Within r2SCAN+rVV10, copper germanate (space group C2/m, #12) is found to have an rms displacement of Cu along the a axis at 298 K of 0.088 Å, an rms displacement of Cu along the b axis at 298 K of 0.064 Å, a root-mean-square displacement of copper along the c axis at 298 K of 0.093 Å, an rms displacement of Ge along the a axis at 298 K of 0.086 Å, an rms displacement of Ge along the b axis at 298 K of 0.055 Å and a root-mean-square displacement of germanium along the c axis at 298 K of 0.081 Å.
LiMnVF6 (space group P42nm) was studied in r2SCAN+U, where its root-mean-square displacement of lithium along the c axis at 298 K equals 0.119 Å, its rms displacement of Li perpendicular to c at 298 K equals 0.146 Å, its root-mean-square displacement of manganese along the c axis at 298 K equals 0.085 Å, its rms displacement of Mn perpendicular to c at 298 K equals 0.100 Å, its root-mean-square displacement of vanadium along the c axis at 298 K equals 0.078 Å and its rms displacement of V perpendicular to c at 298 K equals 0.083 Å.
Within r2SCAN+U, barbosalite (Fe$_{3}$(PO$_{4}$)$_{2}$(OH)$_{2}$) is found to have an rms displacement of Fe along the a axis at 298 K of 0.073 Å, an rms displacement of Fe along the b axis at 298 K of 0.076 Å, a root-mean-square displacement of iron along the c axis at 298 K of 0.076 Å, an rms displacement of H along the a axis at 298 K of 0.147 Å, an rms displacement of H along the b axis at 298 K of 0.162 Å and a root-mean-square displacement of hydrogen along the c axis at 298 K of 0.145 Å.
Within r2SCAN+rVV10, RbNbOBr$_{4}$ (space group C2, #5) is found to have an rms displacement of O along the a axis at 298 K of 0.152 Å, an rms displacement of O along the b axis at 298 K of 0.090 Å, a root-mean-square displacement of oxygen along the c axis at 298 K of 0.148 Å, an rms displacement of Br along the a axis at 298 K of 0.141 Å, an rms displacement of Br along the b axis at 298 K of 0.153 Å and a root-mean-square displacement of bromine along the c axis at 298 K of 0.137 Å.
BaGdCuTe$_{3}$ (space group Cmcm, #63) was studied in r2SCAN+rVV10, where its rms displacement of Ba along the a axis at 298 K equals 0.096 Å, its rms displacement of Ba along the b axis at 298 K equals 0.120 Å, its root-mean-square displacement of barium along the c axis at 298 K equals 0.146 Å, its rms displacement of Gd along the a axis at 298 K equals 0.098 Å, its rms displacement of Gd along the b axis at 298 K equals 0.110 Å and its root-mean-square displacement of gadolinium along the c axis at 298 K equals 0.101 Å.
Within r2SCAN+U, LuWO$_{4}$ (space group P2/c, #13) is found to have an rms displacement of Lu along the a axis at 298 K of 0.063 Å, an rms displacement of Lu along the b axis at 298 K of 0.063 Å, a root-mean-square displacement of lutetium along the c axis at 298 K of 0.061 Å, an rms displacement of W along the a axis at 298 K of 0.053 Å, an rms displacement of W along the b axis at 298 K of 0.056 Å and a root-mean-square displacement of tungsten along the c axis at 298 K of 0.056 Å.
CaHf(BO3)2 (space group R-3) was studied in r2SCAN, where its root-mean-square displacement of oxygen along the c axis at 298 K equals 0.098 Å and its rms displacement of O perpendicular to c at 298 K equals 0.079 Å.
Within r2SCAN, Cs$_{2}$CaH$_{4}$ (space group I4/mmm, #139) is found to have a root-mean-square displacement of cesium along the c axis at 298 K of 0.155 Å, an rms displacement of Cs perpendicular to c at 298 K of 0.157 Å, a root-mean-square displacement of calcium along the c axis at 298 K of 0.132 Å, an rms displacement of Ca perpendicular to c at 298 K of 0.117 Å, a root-mean-square displacement of hydrogen along the c axis at 298 K of 0.202 Å and an rms displacement of H perpendicular to c at 298 K of 0.204 Å.
Sr$_{6}$Te$_{3}$Se$_{2}$S (space group C2/m, #12) was studied in r2SCAN+rVV10, where its rms displacement of Sr along the a axis at 298 K equals 0.102 Å, its rms displacement of Sr along the b axis at 298 K equals 0.101 Å, its root-mean-square displacement of strontium along the c axis at 298 K equals 0.102 Å, its rms displacement of Te along the a axis at 298 K equals 0.098 Å, its rms displacement of Te along the b axis at 298 K equals 0.100 Å and its root-mean-square displacement of tellurium along the c axis at 298 K equals 0.098 Å.
Within r2SCAN+rVV10, Na$_{2}$ZnBr$_{4}$ (space group Pnma, #62) is found to have an rms displacement of Br along the a axis at 298 K of 0.177 Å, an rms displacement of Br along the b axis at 298 K of 0.178 Å and a root-mean-square displacement of bromine along the c axis at 298 K of 0.158 Å.
SrV$_{2}$F$_{6}$ (space group P$\bar{3}$1m, #162) was studied in r2SCAN+U, where its root-mean-square displacement of strontium along the c axis at 298 K equals 0.085 Å, its rms displacement of Sr perpendicular to c at 298 K equals 0.103 Å, its root-mean-square displacement of vanadium along the c axis at 298 K equals 0.103 Å, its rms displacement of V perpendicular to c at 298 K equals 0.093 Å, its root-mean-square displacement of fluorine along the c axis at 298 K equals 0.139 Å and its rms displacement of F perpendicular to c at 298 K equals 0.127 Å.
Within r2SCAN, BaSr2CuF8 (space group P-1) is found to have an rms displacement of Ba along the a axis at 298 K of 0.092 Å, an rms displacement of Ba along the b axis at 298 K of 0.097 Å, a root-mean-square displacement of barium along the c axis at 298 K of 0.106 Å, an rms displacement of Sr along the a axis at 298 K of 0.094 Å, an rms displacement of Sr along the b axis at 298 K of 0.103 Å and a root-mean-square displacement of strontium along the c axis at 298 K of 0.095 Å.
Within r2SCAN, shandite Co$_{3}$InSnS$_{2}$ is found to have a root-mean-square displacement of sulfur along the c axis at 298 K of 0.066 Å and an rms displacement of S perpendicular to c at 298 K of 0.075 Å.
Within r2SCAN+rVV10, BiSbSe$_{3}$ (space group Pnma, #62) is found to have an rms displacement of Se along the a axis at 298 K of 0.134 Å, an rms displacement of Se along the b axis at 298 K of 0.118 Å and a root-mean-square displacement of selenium along the c axis at 298 K of 0.126 Å.
Na$_{2}$Fe$_{2}$OSe$_{2}$ (space group I4/mmm, #139) was studied in r2SCAN, where its root-mean-square displacement of selenium along the c axis at 298 K equals 0.094 Å and its rms displacement of Se perpendicular to c at 298 K equals 0.093 Å.
Within r2SCAN+U, PbMnO(BO$_{3}$) (space group Pnma, #62) is found to have an rms displacement of Pb along the a axis at 298 K of 0.105 Å, an rms displacement of Pb along the b axis at 298 K of 0.107 Å, a root-mean-square displacement of lead along the c axis at 298 K of 0.081 Å, an rms displacement of Mn along the a axis at 298 K of 0.090 Å, an rms displacement of Mn along the b axis at 298 K of 0.065 Å and a root-mean-square displacement of manganese along the c axis at 298 K of 0.074 Å.